Simulation summary

(0001)-oriented Cu2 Mg1 Zn4 surface in #166, 12.4 Å thick layer | PBEsol+D3(BJ) (remark: doubtful: it includes the strain energy of another functional's geometry) | surface energy: 2.0 J/m²
(10-10)-oriented Ac1 H1 O1 surface in #166, 6.0 Å thick layer | HISS (remark: doubtful: it includes the strain energy of another functional's geometry) | surface energy: 1.2 J/m²
(1 1 0)-oriented Sc4 Y1 surface in #87, 20.7 Å thick layer | PET-OMAD-S (machine-learned potential) | surface energy: 1.3 J/m²
(11-20)-oriented At3 K1 Rb2 surface in #164, 5.2 Å thick layer | PET-MAD-S 1.6 (machine-learned potential) | surface energy: 0.2 J/m²
(11-20)-oriented Au1 C2 Li1 surface in #187, 16.9 Å thick layer | r²SCAN+rVV10+SOC (remark: doubtful: it includes the strain energy of another functional's geometry) | surface energy: 0.4 J/m²
(1 1 0)-oriented Al5 Co1 Cu1 Pt1 surface in #99, 8.0 Å thick layer | MACE-MPA-0 (machine-learned potential) | surface energy: 1.2 J/m²
(0 1 0)-oriented N2 O1 Zr8 surface in #12, 11.5 Å thick layer | HSE12s (remark: doubtful: it includes the strain energy of another functional's geometry) | surface energy: 2.2 J/m²
(0 0 1)-oriented Ba1 Rh4 Sn6 surface in #121, 14.4 Å thick layer | HSE06 (remark: doubtful: it includes the strain energy of another functional's geometry) | surface energy: 1.0 J/m²
(0 1 0)-oriented As1 Ga4 N1 P2 surface in #8, 9.3 Å thick layer | r²SCAN+D4 (remark: doubtful: it includes the strain energy of another functional's geometry) | surface energy: 0.8 J/m²
SrSn2Te3 in P-3m1, (11-20) surface, 4.5 Å film | PBEsol | surface energy: 0.3 J/m²
(1 0 1)-oriented Mg1 Ti1 surface in #129, 10.9 Å thick layer | SCAN+rVV10 (remark: doubtful: it includes the strain energy of another functional's geometry) | surface energy: 1.6 J/m²
(1 1 0)-oriented Cu2 Hf1 Sc3 surface in #123, 4.5 Å thick layer | PBEsol | surface energy: 1.4 J/m²
(11-20)-oriented Se1 Te1 Tl1 Y1 surface in #187, 10.5 Å thick layer | r²SCAN | surface energy: 0.5 J/m²
(11-20)-oriented Hf2 In1 N1 surface in #160, 6.4 Å thick layer | r²SCAN | surface energy: 1.8 J/m²
InAlNSb in P3m1, (11-20) surface, 3.9 Å film | r²SCAN | surface energy: 0.2 J/m²
(0 1 0)-oriented Ag2 Cd1 Ge1 Se3 Te1 surface in #8, 16.8 Å thick layer | r²SCAN+SOC (remark: doubtful: it includes the strain energy of another functional's geometry) | surface energy: 0.3 J/m²
(0 1 0)-oriented F6 Sr1 Te1 surface in #12, 9.5 Å thick layer | SevenNet-0 (machine-learned potential) | surface energy: 0.4 J/m²
(1 0 0)-oriented Ag8 Al1 surface in #139, 8.5 Å thick layer | HISS (remark: doubtful: it includes the strain energy of another functional's geometry) | surface energy: 1.0 J/m²
BaAu2Sn in R-3m, (10-10) surface, 8.2 Å film | rMS-RPBEl (remark: doubtful: it includes the strain energy of another functional's geometry) | surface energy: 0.5 J/m²
Mg3Y3Pt2Al in P-62m, (10-10) surface, 19.3 Å film | PET-OMAD-S (machine-learned potential) | surface energy: 1.1 J/m²
(0 1 0)-oriented Mo2 Ni1 W3 surface in #38, 4.8 Å thick layer | HISS (remark: doubtful: it includes the strain energy of another functional's geometry) | surface energy: 3.7 J/m²
Ca3IrAl3Si2 in P-62m, (10-10) surface, 5.9 Å film | HSE06 (remark: doubtful: it includes the strain energy of another functional's geometry) | surface energy: 1.2 J/m²
Mn3Co2 in C2/c, (001) surface, 11.7 Å film | PET-OMat-S (machine-learned potential) | surface energy: 3.0 J/m²
(1 0 0)-oriented B1 Cu1 Sc1 surface in #63, 3.4 Å thick layer | PET-MAD-S 1.6 (machine-learned potential) | surface energy: 2.2 J/m²
(1 0 0)-oriented Mg1 Se4 Te1 Zn4 surface in #44, 8.2 Å thick layer | HSE06 | surface energy: 0.3 J/m²
(1 0 0)-oriented I4 In2 Sr1 surface in #12, 18.2 Å thick layer | r²SCAN+SOC | surface energy: 0.0 J/m²
IrRhZn4Si2 in P-6m2, (11-20) surface, 6.0 Å film | HISS (remark: doubtful: it includes the strain energy of another functional's geometry) | surface energy: 1.7 J/m²
CuIn6Sb2 in P-62m, (10-10) surface, 20.4 Å film | LDA (remark: doubtful: it includes the strain energy of another functional's geometry) | surface energy: 0.4 J/m²
(1 1 0)-oriented Ag1 Pd5 Sc4 surface in #123, 4.7 Å thick layer | PET-OMat-S (machine-learned potential) | surface energy: 1.1 J/m²
Rb2TcBr2I4 in C2/m, (110) surface, 12.3 Å film | rVV10 (remark: doubtful: it includes the strain energy of another functional's geometry) | surface energy: 0.2 J/m²
Ba3LaO4 in Pmn21, (010) surface, 7.6 Å film | HSE06 (remark: doubtful: it includes the strain energy of another functional's geometry) | surface energy: 0.2 J/m²
Pt2AuZn3 in P4/mmm, (110) surface, 4.0 Å film | PBEsol | surface energy: 1.6 J/m²